At the HSE06 level, GeSi5 (#119) (uniaxially strained by -3% along [110]) shows a calculated min. direct gap of 1.132 eV.
At the HSE06+D3(BJ) level, BiF2S2Sb (#31) shows a calculated min. direct gap of 2.478 eV.